DFT results

Calculations on nitrogen substituting for carbon (site 5 of 6) in trigonal TiMo$_3$Si$_2$C$_6$ [P3m1] (1 out of 24) with optB88-vdW (remark: doubtful: it includes the strain energy of another functional's geometry) yield a substitution energy of -1.52 eV.

Calculations on tellurium substituting for arsenic (site 5 of 6) in triclinic In$_7$As$_6$Sb [P1] (1 out of 12) with GGA-PBEsol (remark: doubtful) yield a substitution energy of 0.23 eV.